First-principles data

LAK on r²SCAN geometries run on amorphous In-Ga-Zn oxide (In:Ga:Zn = 1:4:1), O atom (bonded to 2 In and 1 Ga; 2.89 Å from the defect) at an O vacancy (charge 0; the missing O was bonded to 3 Ga; nearest metals Ga at 1.4 Å, Ga at 1.7 Å, Ga at 2.4 Å, Ga at 3.5 Å and In at 3.6 Å) (remark: such values missed their lab check; a learned potential made the glass) finished: C_Q(¹⁷O) = 5.24 MHz